Simulation summary

compound & system & theory & remark & result \\
\hline
atomic Si adsorbed on Al/Cu-terminated θ-CuAl2(101) & - & rev-vdW-DF2 & - & q$_{Bader}$(ads) -1.30 e; work function change upon adsorption at one adsorbate per 1.41 nm² -0.04 eV; highest harmonic wavenumber of the adsorbate 269 cm^-1 \\
Ir(CH2CHCHCH2)Cp adsorbed on Ir(111) precovered with 1.9 (Cp) per nm² & 1.61 nm² of surface per periodic cell & rev-vdW-DF2 & the layer has a lower arrangement that the search missed & q$_{Bader}$(ads) -0.03 e; adsorption-induced work function change 0.03 eV; highest harmonic wavenumber of the adsorbate 3158 cm^-1 \\
cyclo[C(CH$_3$)(SiH)CHCHCHCH] on ZrSi$_2$(021) with Si termination (cell axes ordered c < a < b) & - & rev-vdW-DF2 & - & q$_{Bader}$(ads) -1.16 e; work function change upon adsorption at one adsorbate per 0.92 nm² -0.87 eV; highest harmonic wavenumber of the adsorbate 3109 cm^-1 \\
PtF$_3$ adsorbed on Si-terminated PtSi(011) (axes b < a < c) precovered with 12.7 Pt per nm² & 1.58 nm² of surface per periodic cell & rev-vdW-DF2 & the surface itself rearranges; a bond is so stretched that an adsorbate may be little more than its pieces; the layer rearranges into a lower form than its reference; an adsorbed state may be short-lived; the layer has a lower arrangement that the search missed; the layer is metastable & q$_{Bader}$(ads) -1.03 e; adsorption-induced work function change 0.58 eV; highest harmonic wavenumber of the adsorbate 550 cm^-1 \\
atomic H coadsorbed with 1.8 preadsorbed C$_6$H$_6$ per nm² on Mo(321) & 1.67 nm² of surface per periodic cell & rev-vdW-DF2 & - & q$_{Bader}$(ads) -0.47 e; adsorption-induced work function change 0.01 eV; highest harmonic wavenumber of the adsorbate 1263 cm^-1 \\
SiH$_2$CH$_3$ adsorbed at Ni/Si-terminated NiSi(111) with 1.3 nm⁻² of pre-adsorbed iPr-amd & 1.54 nm² cell, iPr-amd: N,N'-diisopropylacetamidinate & rev-vdW-DF2 & - & q$_{Bader}$(ads) -0.01 e; adsorption-induced work function change 0.03 eV; highest harmonic wavenumber of the adsorbate 3008 cm^-1 \\
HCOO on Me-amd-precovered Rh(111) (2.5 Me-amd/nm²) & 1.57 nm² cell, Me-amd: N,N'-dimethylacetamidinate & rev-vdW-DF2 & - & q$_{Bader}$(ads) -0.61 e; adsorption-induced work function change 0.01 eV; highest harmonic wavenumber of the adsorbate 2840 cm^-1 \\
CH$_2$CCH adsorbed on Al/Cu-terminated η2-CuAl(001) (axes b < c < a) & - & rev-vdW-DF2 & - & q$_{Bader}$(ads) -1.98 e; work function change upon adsorption at one adsorbate per 1.23 nm² 0.06 eV; highest harmonic wavenumber of the adsorbate 3029 cm^-1 \\
NH2 adsorbed on Ru(10-15) precovered with 1.8 PhEt per nm² & 1.69 nm² cell, PhEt: ethylbenzene & rev-vdW-DF2 & - & q$_{Bader}$(ads) -0.38 e; adsorption-induced work function change -0.11 eV; highest harmonic wavenumber of the adsorbate 3422 cm^-1 \\
SiH2CH3 adsorbed on Si-terminated NiSi2(111) precovered with 9.5 Cl per nm² & 1.15 nm² cell & rev-vdW-DF2 & the surface itself rearranges; the layer rearranges into a higher form than its reference, and a lower one may exist & q$_{Bader}$(ads) 0.29 e; adsorption-induced work function change -0.38 eV; highest harmonic wavenumber of the adsorbate 3070 cm^-1 \\
adsorbed atomic I on Al/Rh-terminated, (110)-oriented RhAl predosed with Cl to a coverage of 6.9 × 10¹⁴ atoms/cm² & 1.01 nm² of surface per periodic cell & rev-vdW-DF2 & - & q$_{Bader}$(ads) -0.35 e; adsorption-induced work function change -0.01 eV; highest harmonic wavenumber of the adsorbate 116 cm^-1 \\
Al(CH3) adsorbed on Al-terminated γ-TiAl(110) precovered with 15.3 Al per nm² & 1.37 nm² of surface per periodic cell & rev-vdW-DF2 & - & q$_{Bader}$(ads) 0.06 e; adsorption-induced work function change 0.02 eV; highest harmonic wavenumber of the adsorbate 3012 cm^-1 \\